Calculated properties

1. H-passivated Si(110), reaction AsH3(g) + H* → AsH2* + H2(g) (exchange with a surface group; the two bonds swap partners) at a surface Si atom, 1.25 nm² slab cell: rev-vdW-DF2//r2SCAN+rVV10 (remark: not checked against measurements) adsorption energy before reaction, E(adsorbed) − E(separated) -0.15 eV, energy of the separated products relative to the separated reactants -0.38 eV, reaction energy excluding product desorption (separated reactants to adsorbed products) -0.43 eV, desorption energy of the gas-phase product 0.05 eV
2. α-cristobalite SiO2(101) surface with a single-silanol density of 4.9 nm⁻², reaction O-H* + Ta(NMe2)5 → O-Ta(NMe2)4* + HNMe2 (first ligand exchange), 1.63 nm² slab cell: ωB97M-V//r2SCAN+rVV10 (remark: not checked against measurements) adsorption energy before reaction, E(adsorbed) − E(separated) -0.95 eV, energy of the separated products relative to the separated reactants -1.22 eV, reaction energy at the most stable site found, from separated reactants to separated products -1.59 eV, reaction energy excluding product desorption (separated reactants to adsorbed products) -2.05 eV, desorption energy of the gas-phase product 0.84 eV